First-principles data

With DFT (r2SCAN), we obtain for Rb<sub>2</sub>LaBiTe<sub>2</sub>S<sub>2</sub> (P2/m) a mean distance from Te to its 6 nearest neighbours of 3.310 Å and a mean distance from S to its 6 nearest neighbours of 3.340 Å.

Calculations on Sr<sub>4</sub>SnSe<sub>5</sub> (R-3m) with MS2 (remark: doubtful: it includes the strain energy of another functional's geometry) yield a formation energy of -1.82 eV/atom.

With DFT (r2SCAN), we obtain for Pd<sub>2</sub>NiRu<sub>5</sub> (I4/mmm) a density of states within about 0.2 eV of the Fermi level of 1.310 states/eV per atom.

With DFT (r2SCAN), we obtain for CuHg<sub>2</sub>As<sub>2</sub>O<sub>8</sub> (P-1) (remark: doubtful: two programs disagree under PBEsol) a volume of 14.5 Å³/atom.